* HfNH in F-43m, (110) surface, 8.7 Å film: HSE06 ionisation energy 5.0 eV
* Al5Co2 in P63/mmc, No. 194, Ga replacing Al (next to 10 Al and 3 Co), site fraction 1/20: r2SCAN substitution energy E_sub 0.3 eV